Simulation summary

Au in Fm-3m, (001) surface, 8.2 Å film
functional: PBE
remark: doubtful: it includes the strain energy of another functional's geometry
surface energy γ: 0.9 J m-2
lab value: Au (Fm-3m): mean surface energy 1.4 J/m² (solid-vapor)

MgSb2(010) surface in P2_1/m, monoclinic, 6.0 Å thick film
functional: PBEsol
surface energy γ: 0.5 J m-2

MnFeSSe(11-20) surface in R3m, rhombohedral, 5.2 Å thick film
functional: SevenNet-l3i5 (machine-learned potential)
surface energy γ: 0.3 J m-2

NaCl-type tin(II) telluride(001) surface, 16.0 Å thick film
functional: SevenNet-l3i5 (machine-learned potential)
surface energy γ: 0.2 J m-2

ZnMgTe2(11-20) surface in R3m, rhombohedral, 8.8 Å thick film
functional: MS2
remark: doubtful: it includes the strain energy of another functional's geometry
surface energy γ: 0.3 J m-2

PtPdSi in P-62m, (10-10) surface, 16.7 Å film
functional: PET-OMAD-S (machine-learned potential)
surface energy γ: 1.8 J m-2

Ru2TaTi(110) surface in P4/mmm, tetragonal, 8.7 Å thick film
functional: r2SCAN+rVV10
remark: doubtful: it includes the strain energy of another functional's geometry
surface energy γ: 2.7 J m-2

rock-salt TiN in Fm-3m, (110) surface, 10.4 Å film
functional: MEAM (force field)
surface energy γ: 3.3 J m-2

tetragonal cuprous sulfide(001) surface, 7.8 Å thick film
functional: PBEsol+D3(BJ)
remark: doubtful: it includes the strain energy of another functional's geometry
surface energy γ: 1.1 J m-2

copper(001) surface, 9.1 Å thick film
functional: PBE
surface energy γ: 1.4 J m-2
lab value: Cu (Fm-3m): mean surface energy 1.7 J/m² (approximate, solid-vapour)

WTeO6 in R-3, (10-10) surface, 4.4 Å film
functional: PBEsol
surface energy γ: 0.6 J m-2

Ag in Fm-3m, (001) surface, 6.1 Å film
functional: EAM (force field)
surface energy γ: 0.9 J m-2
lab value: Ag (Fm-3m): mean surface energy 1.14 J/m²